Calculated properties

cubic Fe1 Ru2 V1 (No. 225) | GGA-PBEsol | density: 9.945 g/cm³ | avg. NN distance rNN: 2.559 Å | unit cell dimension a: 5.909 Å | mean distance between the vanadium site and the 8 closest atoms: 2.559 Å